Relaxed structures from a DFT study of randomly placed interstitial F atoms in Al3Sc (Pm-3m); 12.0 per 100 lattice sites

They can include metastable forms, forms that only their symmetry keeps from distorting, and reference structures, such as a clean host or a free molecule. Many lattices were held, and may come from another functional. Learned potentials proposed many of the starting structures, and made any amorphous part.

A periodic cell (156 Al, 25 F and 52 Sc atoms), relaxed in PBEsol with the lattice free:
233
Lattice="-0.0007 8.3727 -12.5892 0.0215 12.5573 8.3917 16.8018 0.0192 0.0139" pbc="T T T"
Sc 16.757 8.402 -12.535
Al 6.27 8.644 -10.755
Al 2.094 8.317 -10.516
Al 14.691 8.392 -10.476
Al 10.48 8.58 -10.506
Al 4.209 10.404 -10.495
Al 8.365 10.442 -10.539
Al 12.637 10.504 -10.505
Al 16.679 10.469 -10.426
F 7.507 7.448 -9.832
F 5.249 7.321 -9.733
Al 10.604 6.037 -8.677
Al 2.146 10.406 -8.619
Sc 16.668 12.61 -8.571
Al 6.304 10.372 -8.472
Sc 4.276 12.537 -8.519
Al 2.071 6.267 -8.382
Sc 16.75 8.349 -8.412
Sc 12.673 8.451 -8.39
Al 14.723 10.448 -8.374
Al 10.56 10.55 -8.408
Sc 8.346 12.439 -8.39
Al 14.747 6.298 -8.269
Sc 4.085 8.421 -8.284
Sc 8.531 8.443 -8.263
Sc 12.728 12.458 -8.328
Al 6.234 14.551 -8.131
Al 6.321 6.069 -8.027
F 10.579 7.603 -7.618
F 11.808 14.737 -7.637
F 1.098 11.408 -7.174
Al 6.33 16.927 -6.61
Al 6.301 8.22 -6.548
Al 3.853 14.717 -6.454
Al 1.994 8.402 -6.355
Al 4.16 10.496 -6.378
Al 10.604 4.273 -6.295
Al 14.779 4.289 -6.283
Al 0.003 6.286 -6.311
Al 4.182 6.286 -6.284
Al 14.667 8.326 -6.27
Al 12.651 10.441 -6.252
Al 8.668 10.462 -6.295
Al 6.429 12.172 -6.31
Al 2.443 12.517 -6.348
Al 10.528 12.492 -6.275
Al 14.689 12.531 -6.266
Al 8.502 14.567 -6.292
Al 16.527 14.83 -6.33
Al 1.911 16.639 -6.32
Al 14.67 16.813 -6.283
Al 8.347 6.24 -6.189
Al 12.716 6.26 -6.233
Al 16.498 10.362 -6.187
Al 10.55 16.912 -6.234
Al 12.857 14.647 -6.063
Al 10.596 8.522 -5.978
F 0.839 13.344 -5.922
F 5.279 13.898 -5.343
F 3.349 18.881 -5.075
F 6.227 16.108 -4.953
F 6.394 9.183 -4.944
Al 2.055 6.044 -4.464
Al 10.329 18.963 -4.451
Sc 4.213 4.15 -4.321
Al 14.69 6.312 -4.289
Sc 4.247 8.416 -4.306
Al 2.005 10.5 -4.313
Sc 8.54 16.889 -4.312
Sc 8.48 4.158 -4.219
Sc 12.621 4.211 -4.18
Sc 16.798 4.186 -4.244
Al 6.311 6.187 -4.237
Al 10.546 6.276 -4.201
Sc 8.455 8.334 -4.169
Sc 16.737 8.392 -4.22
Sc 8.538 12.468 -4.185
Sc 12.628 12.55 -4.17
Al 6.662 14.392 -4.186
Al 10.559 14.646 -4.247
Sc 12.631 16.739 -4.184
Sc 4.083 16.865 -4.223
Al 14.757 18.863 -4.201
Al 6.353 19.001 -4.234
Sc 12.64 8.364 -4.13
Al 10.565 10.469 -4.103
Al 14.668 10.456 -4.072
Sc 4.09 12.458 -4.144
Sc 16.698 12.554 -4.055
Al 14.737 14.673 -4.114
Sc 16.755 16.747 -4.146
Al 2.074 14.72 -4.049
Al 1.801 18.824 -3.987
Al 6.282 10.707 -3.838
F 2.312 7.637 -3.452
F 11.861 18.891 -3.384
F 5.057 15.041 -3.326
F 7.282 15.736 -2.92
Al 4.424 2.148 -2.419
Al 6.433 3.974 -2.294
Al 3.92 10.43 -2.349
Al 2.152 4.333 -2.23
Al 4.126 6.291 -2.175
Al 8.724 18.717 -2.167
Al 0.043 2.052 -2.089
Al 8.489 2.119 -2.128
Al 12.556 2.062 -2.087
Al 14.454 3.963 -2.117
Al 10.535 4.2 -2.111
Al 8.445 6.232 -2.127
Al 12.636 6.233 -2.129
Al 0.176 6.49 -2.097
Al 6.362 8.203 -2.086
Al 10.491 8.301 -2.135
Al 14.713 8.321 -2.096
Al 0.077 10.438 -2.145
Al 8.434 10.406 -2.102
Al 12.605 10.466 -2.075
Al 2.063 12.536 -2.106
Al 10.581 12.513 -2.12
Al 14.665 12.645 -2.083
Al 12.612 14.669 -2.122
Al 16.804 14.683 -2.081
Al 10.51 16.527 -2.129
Al 2.058 16.733 -2.08
Al 14.706 16.76 -2.085
Al 3.95 18.726 -2.097
F 16.047 4.892 -2.033
Al 6.474 12.669 -2.014
Al 8.647 14.502 -2.001
Al 16.702 18.856 -2.027
Al 3.917 14.661 -1.902
Al 6.32 17.186 -1.885
Al 2.095 8.602 -1.818
Al 12.9 18.878 -1.831
F 5.468 5.303 -1.176
F 3.347 2.179 -0.87
F 4.926 10.479 -0.756
Al 14.82 10.502 -0.406
Al 6.223 14.77 -0.21
Al 10.542 2.099 -0.061
Al 6.379 2.182 -0.136
Sc 8.479 4.157 -0.051
Al 10.521 6.211 -0.072
Al 2.144 6.266 -0.067
Sc 8.481 8.337 -0.052
Sc 12.47 8.261 -0.139
Sc 8.574 12.456 -0.053
Sc 12.588 12.629 -0.106
Sc 16.81 12.626 -0.05
Al 10.54 14.692 -0.053
Sc 12.649 0.083 -0.01
Al 14.704 2.12 -0.033
Sc 12.623 4.172 -0.044
Sc 0.023 8.336 -0.011
Sc 4.195 8.373 0.029
Al 10.574 10.432 0
Sc 4.128 12.57 -0.032
Al 2.052 14.655 0.044
Al 14.72 14.675 0.024
Sc 12.681 16.743 -0.004
Sc 16.803 16.757 0.002
Sc 4.131 4.122 0.129
Sc 0.006 4.181 0.072
Al 14.692 6.369 0.054
Al 6.618 10.493 0.075
Sc 4.175 16.719 0.073
Sc 8.506 16.765 0.094
Al 6.404 6.418 0.233
Al 2.003 10.511 0.154
Al 1.846 2.075 0.305
F 13.739 9.604 1.049
F 7.248 13.756 1.175
Al 16.529 10.504 1.833
F 13.416 11.758 1.774
Al 10.422 3.913 2.004
Al 6.34 4.17 2.044
Al 8.557 6.121 1.977
Al 12.819 6.405 1.979
Al 2.126 8.221 2.031
Al 6.217 8.626 2.015
Al 4.223 14.612 2.047
Al 2.098 16.64 2.047
Al 2.075 4.174 2.107
Al 14.642 4.224 2.053
Al 4.213 6.281 2.069
Al 16.788 6.294 2.067
Al 10.484 8.262 2.098
Al 8.419 10.405 2.11
Al 6.176 12.326 2.089
Al 10.287 12.312 2.133
Al 2.138 12.713 2.053
Al 14.966 12.794 2.113
Al 0.072 14.7 2.098
Al 12.877 14.946 2.111
Al 6.377 16.637 2.149
Al 14.786 8.327 2.22
Al 12.269 10.274 2.235
Al 4.03 10.467 2.175
F 11.855 13.369 2.178
Al 8.761 14.68 2.197
F 11.428 5.367 2.934
F 7.21 7.19 3.056
F 0.783 10.492 3.39
Al 6.361 10.482 4.042
Al 2.047 6.244 4.057
Al 6.41 14.589 4.051
Al 10.119 6.258 4.178
Al 14.724 6.291 4.167
Sc 16.805 8.347 4.181
Sc 4.119 8.351 4.195
Sc 4.208 12.581 4.169
Sc 16.8 12.609 4.199
Al 2.117 14.667 4.195
Al 14.733 14.669 4.203
Sc 12.584 8.427 4.283
Sc 8.543 8.509 4.288
Al 14.674 10.455 4.285
Al 10.536 10.561 4.304
Sc 8.455 12.572 4.25
Sc 12.634 12.599 4.287
Al 10.553 14.724 4.348
Al 2.311 10.448 4.511
Al 4.608 10.533 6.085
Al 1.966 12.576 6.204
Al 8.314 10.548 6.255
Al 12.689 10.527 6.288
Al 10.568 12.612 6.29
Al 14.742 12.608 6.308
Al 6.333 12.672 6.257
Al 16.785 10.488 6.362
Sc 4.176 12.637 8.246
Sc 8.472 12.663 8.251
